Computed values

| compound | system | method | remark | result |
|---|---|---|---|---|
| gas-phase reaction GaCl2(NHiPr) → GaCl2 + NHiPr | - | a collision-limit estimate on r2SCAN-D4//PBE0-D3(BJ) | not checked against measurements | log10 of an upper bound on the high-pressure rate constant in s⁻¹ (200 °C) -14.8; log10 of an upper bound on the high-pressure rate constant in s⁻¹ (300 °C) -8.7; log10 of an upper bound on the high-pressure rate constant in s⁻¹ (400 °C) -4.4 |
| gas-phase reaction GaCl2Br → GaCl2 + Br | - | a collision-limit estimate on CCSD(T)//PBE0-D3(BJ) | not checked against measurements | log10 of an upper bound on the high-pressure rate constant in s⁻¹ (200 °C) -21.9; log10 of an upper bound on the high-pressure rate constant in s⁻¹ (300 °C) -15.2; log10 of an upper bound on the high-pressure rate constant in s⁻¹ (400 °C) -10.5 |
| gas-phase reaction AuMe3(PMe3) → AuMe3 + PMe3 | - | a collision-limit estimate on ωB97M(2)//PBE0-D3(BJ) | not checked against measurements | log10 of an upper bound on the high-pressure rate constant in s⁻¹ (200 °C) -1.1; log10 of an upper bound on the high-pressure rate constant in s⁻¹ (300 °C) 2.3; log10 of an upper bound on the high-pressure rate constant in s⁻¹ (400 °C) 4.7 |
| the gas-phase reaction GeF2(OH)2 → GeF2(OH) + OH | - | a collision-limit estimate on ωB97M(2)//PBE0-D3(BJ) | not checked against measurements | log10 of an upper bound on the high-pressure rate constant in s⁻¹ (200 °C) -30.1; log10 of an upper bound on the high-pressure rate constant in s⁻¹ (300 °C) -21.6; log10 of an upper bound on the high-pressure rate constant in s⁻¹ (400 °C) -15.7 |
| gas-phase reaction Mo(C4H6)(CO)4 → Mo(C4H6)(CO)3 + CO | C4H6: butadiene | a collision-limit estimate on PBE0-D3(BJ) | not checked against measurements | log10 of an upper bound on the high-pressure rate constant in s⁻¹ (200 °C) 2.6; log10 of an upper bound on the high-pressure rate constant in s⁻¹ (300 °C) 5.3; log10 of an upper bound on the high-pressure rate constant in s⁻¹ (400 °C) 7.1 |
| gas-phase reaction InMe2(dmp) → InMe2 + dmp | dmp: 3-dimethylaminopropyl | a collision-limit estimate on CCSD(T)//PBE0-D3(BJ) | not checked against measurements | log10 of an upper bound on the high-pressure rate constant in s⁻¹ (200 °C) -14.9; log10 of an upper bound on the high-pressure rate constant in s⁻¹ (300 °C) -8.6; log10 of an upper bound on the high-pressure rate constant in s⁻¹ (400 °C) -4.2 |
| gas-phase reaction [MoF5]2 → 2 MoF5 | - | a collision-limit estimate on PBE0-D3(BJ) | not checked against measurements; a ground state's spin is unsure | log10 of an upper bound on the high-pressure rate constant in s⁻¹ (200 °C) 9.1; log10 of an upper bound on the high-pressure rate constant in s⁻¹ (300 °C) 11.0; log10 of an upper bound on the high-pressure rate constant in s⁻¹ (400 °C) 12.3 |
| the gas-phase reaction GaMe(NH2)2 → Ga(NH2)2 + Me | - | a collision-limit estimate on PBE0-D3(BJ) | not checked against measurements; a structure keeps a stray imaginary mode | log10 of an upper bound on the high-pressure rate constant in s⁻¹ (200 °C) -17.9; log10 of an upper bound on the high-pressure rate constant in s⁻¹ (300 °C) -11.7; log10 of an upper bound on the high-pressure rate constant in s⁻¹ (400 °C) -7.4 |
| gas-phase reaction PdCl2 → PdCl + Cl | - | a collision-limit estimate on ωB97M-V//PBE0-D3(BJ) | not checked against measurements; spin-orbit coupling is treated only roughly | log10 of an upper bound on the high-pressure rate constant in s⁻¹ (200 °C) -5.4; log10 of an upper bound on the high-pressure rate constant in s⁻¹ (300 °C) -1.6; log10 of an upper bound on the high-pressure rate constant in s⁻¹ (400 °C) 1.1 |
| gas-phase reaction SiF3(NEtMe) → SiF2(NEtMe) + F | - | a collision-limit estimate on r2SCAN-D4//PBE0-D3(BJ) | not checked against measurements | log10 of an upper bound on the high-pressure rate constant in s⁻¹ (200 °C) -55.1; log10 of an upper bound on the high-pressure rate constant in s⁻¹ (300 °C) -42.4; log10 of an upper bound on the high-pressure rate constant in s⁻¹ (400 °C) -33.5 |
| gas-phase reaction BMe2(OSiH3) → BMe(OSiH3) + Me | - | a collision-limit estimate on ωB97M-V//PBE0-D3(BJ) | not checked against measurements | log10 of an upper bound on the high-pressure rate constant in s⁻¹ (200 °C) -29.6; log10 of an upper bound on the high-pressure rate constant in s⁻¹ (300 °C) -21.2; log10 of an upper bound on the high-pressure rate constant in s⁻¹ (400 °C) -15.3 |
| gas-phase reaction Hf(NMe2)4(NH3) → Hf(NMe2)4 + NH3 | - | a collision-limit estimate on ωB97M-V//PBE0-D3(BJ) | not checked against measurements | log10 of an upper bound on the high-pressure rate constant in s⁻¹ (200 °C) 12.8 |